When tetragonal Cu2BeSiTe4(110) [I-42m, no. 121] is calculated with r2SCAN+rVV10 (remark: may be polar), the surface energy σ is 0.60 J m-2. When monoclinic Zr2V2C3 [C2/m, no. 12] is calculated with r2SCAN, the net magnetization is 0.00 μ_B/atom. When rhombohedral Fe8Ni [R-3, no. 148] is calculated with r2SCAN, the bulk modulus B is 186 GPa. When orthorhombic YSc2Mg2(010) [Cmcm, no. 63] is calculated with PBEsol, the surface energy σ is 1.04 J m-2.